First-principles data

According to optB88-vdW//rev-vdW-DF2, the decomposition of surface-bound BH3 to surface-bound BH2 and hydrogen adatom on Ru(0001) (remark: not checked against measurements) has a ΔEr (each adsorbed species calculated separately) of 0.11 eV.

At the optB88-vdW//rev-vdW-DF2 level, the formation of adsorbed cyclopentadiene and H* from cyclo[CH2CH2CHCHCH]* on Mo(111) (remark: not checked against measurements) shows a ΔEr (each adsorbed species calculated separately) of -0.32 eV.

At the HSE06-D3(BJ)//r2SCAN+rVV10 level, the reaction O-H* + Mo(PhEt)2 → O-Mo(PhEt)(PhEt·H)* (Mo(PhEt)2 = bis(ethylbenzene)molybdenum) at a full inhibitor layer of (dimethylamino)trimethylsilane (bound by SiMe3(NMe2) + H* → SiC3H9* + C2H7N; 2.8 per nm²), less one molecule per cell, on amorphous SiO2 with 4.1 OH per nm² (1.45 nm² cell) (remark: not checked against measurements; one patch of a glass that a learned potential made; the slab has a lower form) shows an energy of the adsorbed products relative to the separated reactants of 0.15 eV.

According to optB88-vdW//rev-vdW-DF2, the decomposition of surface-bound Al(CH3)3Cl to surface-bound Al(CH3)3 and chlorine adatom on Rh(211) (remark: this method puts whole depositions too far uphill; a pose with a barely broken bond is lower) has a ΔEr (each adsorbed species calculated separately) of -1.14 eV.